- SiO2 on Si(001) (model 2), Si atom (bonded to 3 Si at 2.27 to 2.30 Å; 0.0 Å from the defect's centre; 1.3 Å into the Si from the interface) at a Si dangling bond (backed by three Si, a centre of the Pb family) (charge 0; spin moment 1 μB; 1.3 Å into the Si from the interface) in a stack: DFT-HSE06 (remark: one small model of the interface) silicon partial atomic charge (IAO scheme, ground state) -0.11 e